At the GGA-PBEsol level, rutile-type zinc fluoride (+1.6% [100] uniaxial strain, lateral dimensions fixed) shows a lowest zone-center optical phonon frequency (negative if imaginary) of 69.08 1/cm, an average electronic part of the relative permittivity of 2.571 and an orientationally averaged refractive index in the long-wavelength limit of 1.603. In experiments on unstrained ZnF2 (rutile, P42/mnm), the refractive index is 1.497 (single crystal). According to rev-vdW-DF2, hexagonal silicon carbide in P-6m2, #187 (biaxially strained by +3.6% in the (0001) plane) has a lowest zone-center optical phonon frequency (negative if imaginary) of 63.88 1/cm. At the PET-OMat-S (machine-learned potential) level, trigonal Zn2NCl in P3m1, #156 shows a lowest zone-center optical phonon frequency (negative if imaginary) of 76.50 1/cm. According to r²SCAN, InGa2AlSb4 in Pmm2 (at 4 GPa) has a lowest zone-center optical phonon frequency (negative if imaginary) of 37.00 1/cm. At the GGA-PBEsol level, tetragonal ordered Sn0.1Si0.4Ge0.5 in I-4m2, #119 shows a lowest zone-center optical phonon frequency (negative if imaginary) of 47.70 1/cm. At the GGA-PBE level, PdCuSn2 in P-3m1 shows a lowest zone-center optical phonon frequency (negative if imaginary) of 108.2 1/cm. According to PBE+D3(BJ), Hg3S2Se in C2 has a lowest zone-center optical phonon frequency (negative if imaginary) of 31.58 1/cm. According to rVV10, orthorhombic GaB2N3 in Fmm2, #42 has a lowest zone-center optical phonon frequency (negative if imaginary) of 116.1 1/cm. According to SevenNet-l3i5 (machine-learned potential), hexagonal Y2ScAlO6 in P-6m2, #187 has a lowest zone-center optical phonon frequency (negative if imaginary) of 98.96 1/cm. At the GGA-PBE level, rhombohedral ordered Ga0.5Al0.5P in R3m, #160 (in the unit cell of GaAlAs2) shows a lowest zone-center optical phonon frequency (negative if imaginary) of 102.5 1/cm. At the MACE-MPA-0+D3(BJ) (machine-learned potential) level, GaAl2BN4 in P-6m2 (remark: doubtful: it relaxed to a cell whose proportions differ from the given one's by over 8%) shows a lowest zone-center optical phonon frequency (negative if imaginary) of -364.0 1/cm. At the PET-OMat-S (machine-learned potential) level, tetragonal ordered SnS0.5Se0.5 in P4/mmm, #123 shows a lowest zone-center optical phonon frequency (negative if imaginary) of -87.16 1/cm. According to r²SCAN, C15 ScAl2 in Fd-3m, #227 (at a pressure of 10 GPa) has a lowest zone-center optical phonon frequency (negative if imaginary) of 191.4 1/cm. At the PET-OMat-S (machine-learned potential) level, hexagonal ordered In0.5Al0.5N in P-6m2, #187 (in the unit cell of GaAlN2) shows a lowest zone-center optical phonon frequency (negative if imaginary) of -383.1 1/cm. According to GGA-PBEsol, orthorhombic InGaAlSb3 in Imm2, #44 (+0.5% strain applied along the [001] axis) has a lowest zone-center optical phonon frequency (negative if imaginary) of 41.06 1/cm. According to MACE-MPA-0 (machine-learned potential), orthorhombic Mg7SSe6 in Imm2, #44 has a lowest zone-center optical phonon frequency (negative if imaginary) of 40.09 1/cm. According to GGA-PBE, orthorhombic YAl2N3 in Cmcm, #63 has a lowest zone-center optical phonon frequency (negative if imaginary) of -273.4 1/cm. At the GGA-PBEsol level, A15 trichromium silicide shows a lowest zone-center optical phonon frequency (negative if imaginary) of 218.2 1/cm. At the MACE-MPA-0 (machine-learned potential) level, tetragonal Pb2HfTiO6 in I4/m, #87 shows a lowest zone-center optical phonon frequency (negative if imaginary) of -74.69 1/cm. At the PET-OMat-S (machine-learned potential) level, CdHgZnSe3 in P3m1 shows a lowest zone-center optical phonon frequency (negative if imaginary) of 26.57 1/cm. According to PET-MAD-S 1.6 (machine-learned potential), Zn3SeTe2 in Imm2 has a lowest zone-center optical phonon frequency (negative if imaginary) of 59.61 1/cm. At the PET-OMat-S (machine-learned potential) level, trigonal NaKNbSe2 in P3m1, #156 shows a lowest zone-center optical phonon frequency (negative if imaginary) of 71.90 1/cm. According to GGA-PBEsol, cubic barium titanate ((001)-plane biaxial strain: -4.5%, cell clamped out of plane) has a lowest zone-center optical phonon frequency (negative if imaginary) of -178.4 1/cm. According to GGA-PBE, cubic titanium orthosilicate in F-43m, #216 (shear strain of +2.4% between the [110] and [001] directions) has a lowest zone-center optical phonon frequency (negative if imaginary) of -26.58 1/cm. At the PET-MAD-S 1.6 (machine-learned potential) level, orthorhombic MgAgCu in Imma, #74 shows a lowest zone-center optical phonon frequency (negative if imaginary) of 23.18 1/cm. At the PET-OMat-S (machine-learned potential) level, tetragonal Ba2SnTiO6 in P4/mmm, #123 (biaxially strained by +1.5% in the (001) plane) shows a lowest zone-center optical phonon frequency (negative if imaginary) of -305.9 1/cm. At the CHGNet 0.3.0 (machine-learned potential) level, tetragonal SrBaHf2O6 in P4/mmm, #123 (biaxially strained by -0.8% in the (110) plane) shows a lowest zone-center optical phonon frequency (negative if imaginary) of 52.09 1/cm. According to PET-OMat-S (machine-learned potential), a 2D slab of AsSbSeTe2 (in the unit cell of ScSbSeTe2) has a lowest zone-center optical phonon frequency (negative if imaginary) of 37.54 1/cm. According to MACE-MPA-0 (machine-learned potential), CsLiO in P63/mmc has a lowest zone-center optical phonon frequency (negative if imaginary) of 32.86 1/cm. According to PET-MAD-S 1.6 (machine-learned potential), Hg6S3Se2Te in P3m1 has a lowest zone-center optical phonon frequency (negative if imaginary) of 15.20 1/cm. According to GFN1-xTB (tight binding), a 2D slab of ordered W0.5Mo0.5S2 (+3% in-plane uniaxial strain perpendicular to the shortest lattice vector) has a lowest zone-center optical phonon frequency (negative if imaginary) of 113.7 1/cm. According to MACE-MPA-0 (machine-learned potential), hexagonal TiNbCo6 in P-6m2, #187 has a lowest zone-center optical phonon frequency (negative if imaginary) of 100.8 1/cm.